{"compound": "Hf2Zr8MnSb5", "space_group": "I422", "system": "(101) facet", "method": "r2SCAN", "surface energy [J/m2]": 1.52}
{"compound": "Nd5Ge3C", "space_group": "P6_3/mcm", "system": "(11-21) facet", "method": "r2SCAN", "surface energy [J/m2]": 0.98}
{"compound": "Sc4SiS2", "space_group": "Cmcm", "system": "(131) facet", "method": "r²SCAN+rVV10", "surface energy [J/m2]": 1.27}
{"compound": "ZnHfN2", "space_group": "P3m1", "system": "(10-12) facet", "method": "r2SCAN", "surface energy [J/m2]": 1.52}